Calculated properties

Crystal; Space group; Method; Average DOS within approximately ±0.2 eV of the Fermi level [states/eV per atom]
ordered Ge0.125Sn0.875; P-43m, no. 215; optB88-vdW; 0.103